Computed values

Compound  Space group  Case  Functional  Remark  Result
wurtzite GaN  P63mc  B on Ga's site next to interstitial N, charge 0, Cs symmetry  r2SCAN  -  bond length N-N (at the defect) 1.362 Å; bond length B-N (the shortest at the defect) 1.497 Å; net spin moment 1 μB
monoclinic zirconium(IV) oxide  -  N$_{\mathrm{O}}$-N$_{\mathrm{O}}$ complex, q = +2, 3-coordinate O site, point group C1  RPBE at r²SCAN's lattice  the ground state's spin is unsure  bond length N-N (at the defect) 1.266 Å
cubic Y2O3  Ia-3  N on O's site next to N on O's site, charge +2, C2 symmetry  HSE06 at r²SCAN's lattice  -  bond length N-N (at the defect) 1.267 Å